crystal  case  method  shortest Mg–O bond length (central atom to ligand) [Å]  largest Mg–O separation between centre and ligand [Å]  O–Mg–O angle [deg]
gaseous Mg(OiPr)2⁺  doublet, cation of: diisopropoxomagnesium  ωB97X-D3(BJ)  1.724  1.928  174